DFT results

Task: estimate the LDA result for layered hexagonal GaN doped with 37.5 cat% Sc, held flat (fully relaxed, single Ga30Sc18N48 SQS).
Answer: a-axis length 3.441 Å and c 4.474 Å

Task: estimate the PBEsol result for La-doped rutile TiO2 with 1 La replacing Ti and 1 interstitial H per 16 formula units (energetically most favorable arrangement found, stress-free (P1), referred to the ideal rutile cell with a ≤ b) (remark: not checked against measurements; the rutile cell is partly reconstructed; the rutile cell can't hold a distortion that may lower it).
Answer: unit-cell dimension a 4.602 Å, unit-cell dimension b 4.681 Å, lattice constant c 3.006 Å, formula unit volume Vfu 32.37 Å³ and largest deviation of α, β or γ from 90° 1.2 °